DFT results

TPSS run on AlGaIn2N4 (space group P-42m), neutral missing Ga atom, periodic cell with 32 atoms finished: net μ_spin per cell = 2.999 μ_B, largest single-site spin moment (m_max) = 0.426 μ_B
LDA run on Pb6S5Se (space group Pmmm), Sb atom occupying a S lattice site (site 3 of 3), sublattice concentration 1/10 (remark: doubtful) finished: net μ_spin per cell = 0.040 μ_B, largest single-site spin moment (m_max) = 0.018 μ_B
PBEsol run on Li2NbO3 (space group C2/m), Cd substituting for Li (site 3 of 3), 1 in 12 (remark: doubtful) finished: net μ_spin per cell = 0.498 μ_B, largest single-site spin moment (m_max) = 0.038 μ_B
PBEsol run on magnesium orthotitanate (Mg2TiO4) (space group P4122), Sb atom occupying a Mg lattice site (4-fold site), sublattice concentration 1/8 finished: net μ_spin per cell = 1 μ_B, largest single-site spin moment (m_max) = 0.366 μ_B
HSE06 run on W2VSnS8 (space group Imm2), neutral S vacancy (site 4 of 4), 24-atom cell finished: net μ_spin per cell = 2 μ_B, largest single-site spin moment (m_max) = 1.185 μ_B
r2SCAN+D3(BJ) run on As2S5 (space group C2/c), Sn substituting for As, 1 in 8 finished: net μ_spin per cell = 1 μ_B, largest single-site spin moment (m_max) = 0.226 μ_B
HSE06 run on epsilon-Al8Fe5, Mn atom occupying an Al lattice site (12-fold site), sublattice concentration 1/16 (remark: doubtful) finished: net μ_spin per cell = 23.22 μ_B
PBEsol run on Ca6GeO8 (space group Fm-3m), neutral Li interstitial, periodic cell with 30 atoms (remark: doubtful) finished: net μ_spin per cell = 0.377 μ_B, largest single-site spin moment (m_max) = 0.070 μ_B
LDA run on BeGePAs (space group I212121), neutral missing P atom, periodic cell with 64 atoms (remark: doubtful) finished: net μ_spin per cell = 0.494 μ_B, largest single-site spin moment (m_max) = 0.040 μ_B
r2SCAN run on Al2GaN3 (space group P31m), neutral missing Al atom (site 2 of 2), periodic cell with 36 atoms (remark: doubtful: two programs disagree under PBEsol) finished: net μ_spin per cell = 3 μ_B
r2SCAN run on silver hydrogen phosphate (Ag2HPO4) (space group P3112), Ni atom occupying an Ag lattice site (5-fold site), sublattice concentration 1/6 (remark: doubtful: the moment doesn't fit the electron count, so bands are partly filled on this k-mesh) finished: net μ_spin per cell = 1.875 μ_B, largest single-site spin moment (m_max) = 1.666 μ_B
rev-vdW-DF2 run on copper(I) dicyanamide (CuC2N3) (space group Cmcm), Pd atom occupying a Cu lattice site, sublattice concentration 1/6 (remark: doubtful: the moment doesn't fit the electron count, so bands are partly filled on this k-mesh) finished: net μ_spin per cell = 0.752 μ_B, largest single-site spin moment (m_max) = 0.404 μ_B